Computed values

When CrB-type NbB (Cmcm) (+2.25% biaxial strain in the (001) plane, other dimensions held) is calculated with r²SCAN, the reflectance at 589 nm is 51.94 %, the real part of the complex refractive index at 589 nm is 3.156, the absorption index k at 589 nm is 2.999, the real part of the complex refractive index at 193 nm is 1.971 and the absorption index k at 193 nm is 2.277.
When NiPdCo$_6$ (Pmm2) is calculated with EAM (force field), the average volume per atom is 12 Å³ per atom.
We ran r²SCAN on TiGa$_4$O$_8$ (C2/m) (at 2 GPa) and found that its longest O bond length in the first coordination shell is 2.058 Å and its volumetric change is -1.207 %.
We ran HSE06+D3 on BiSeCl (P21/m) and found that its strong optical absorption onset E$_{onset}$ at 10 μm⁻¹ is 3.338 eV, its reflectance at 589 nm is 22.52 %, its real part of the complex refractive index at 589 nm is 2.806, its absorption index k at 589 nm is 0.000, its real part of the complex refractive index at 193 nm is 1.337 and its absorption index k at 193 nm is 2.593.